Computed values

Calculations on rutile TiO2 with 2 Y for Ti and 1 O vacancy in 12 formula units (lowest arrangement found, stress-free, space group P1, the ideal rutile cell's axes a ≤ b) with r2SCAN+rVV10 (remark: not checked against measurements; the rutile cell can't hold a distortion that may lower it; functionals disagree on whether it's polar; the soft mode is very sensitive to the pseudopotentials; the cell is polar, so this may be a frozen ferroelectric's response; undoped rutile TiO2 comes out much too soft; includes local shifts around the defects) yield a P_ion (formal charges) of 8.9 μC cm⁻².
Calculations on the Ga vacancy neighboring a Fe-on-Ga substitution in GaN (gallium nitride) (charge -3, spin 5/2, about C1 symmetry, nucleus: Ga with 4 N at 1.86 to 1.98 Å, 3.13 Å from the atom with the most spin) with PBEsol on HSE06 geometries (remark: the isotropic part lacks core polarization) yield a Fermi contact term for ⁶⁹Ga of 26.4 MHz and an anisotropic part (A∥ − a_iso)/2 of the ⁶⁹Ga hyperfine interaction of 1.95 MHz.
With rev-vdW-DF2, we obtain for Si-terminated CoSi2(111) with subsurface interstitial S (S in its lowest-energy position at depths up to 2.58 Å, 2.0 atoms nm⁻²) (remark: metastable, as a structure with a displaced host atom lies over 1 eV lower) a wavenumber ν̃ of the lowest of three localised sulfur vibrations in a static lattice of 310 cm⁻¹, a median of the three sulfur vibration frequencies in the rigid-lattice approximation of 320 cm⁻¹ and a S local vibrational mode (LVM) frequency, highest of three, host frozen of 357 cm⁻¹.
With dielectric-dependent range-separated hybrid r2SCAN, we obtain for Cu on Mo's site in free-standing monolayer 2H-MoS2 (remark: such values missed their lab check) a transition level ε(−/2−) measured from the VBM of 2.76 eV, a transition level ε(−/2−) measured down from the CBM of -0.01 eV and a position of the -1/-2 defect transition level relative to E_vac of -3.90 eV.
With HSE06 on r2SCAN+rVV10 geometries, we obtain for wurtzite Zn0.67Mg0.33O doped with Ti (2.08% of cation sites), charge-compensated by cation vacancies (2.08% of cation sites) (zero stress, one Zn30Mg16TiO48 SQS supercell, best unconstrained minimum-energy path found for switching 48 f.u.) (remark: not checked against measurements) a transition-state energy for polarization switching, relative to the initial polar state of 43.6 meV per formula unit.
Calculations on La on Hf's site in HfZrO4 (P21) (an ordered alloy) with r2SCAN with HSE06 band edges (remark: less sure for a partly filled d or f shell; the host's gap may be too narrow; this method missed its lab check) yield a transition level ε(+/−) measured from the VBM of 0.87 eV and a transition level ε(+/−) measured down from the CBM of 4.84 eV.
With DFT-HSE06, we obtain for a peroxide O-O bond arising from self-trapping of holes (net charge +2) in amorphous In-Ga-Zn-O with [In]:[Ga]:[Zn] = 5:1:3 (on atoms within a few Å of an O site at the top of the valence band, originally bonded to Zn at 1.98 Å, Ga at 1.99 Å, Zn at 2.16 Å, In at 2.16 Å) (remark: a learned potential made the glass; not checked against measurements, and a related check on crystals missed; one site in one model) a transition level ε(2+/0) measured down from the CBM of 1.19 eV and a transition level ε(2+/0) measured from the VBM of 0.86 eV.
Calculations on oxygen-deficient Al-doped rutile TiO2 (2 Ti-site Al and 1 O vacancy in 8 f.u.) (lowest arrangement found, (101) film strained 50% of the way to the lattice of RuO2, space group P1, the ideal rutile cell's axes, single domain at 0 K and fixed strain) with DFT (LDA) (remark: the same calculation in r2SCAN+rVV10 missed its lab check; undoped rutile TiO2 comes out much too soft) yield a minimum principal static relative permittivity of 27.7, an intermediate principal static dielectric constant of 35.8 and a largest principal static dielectric constant of 67.0.